First-principles data

TlGa3O4Cl4 (Fmm2); r2SCAN+D3(BJ); V/N 17 A^3/atom
SrLaCu2Sb2 (P-3m1); PET-MAD-S 1.6 (machine-learned potential); V/N 25 A^3/atom
ordered Ge0.2Si0.8 (C2/m); N12; V/N 20 A^3/atom
AlNbO4 (F-43m); PET-MAD-S 1.6 (machine-learned potential); V/N 23 A^3/atom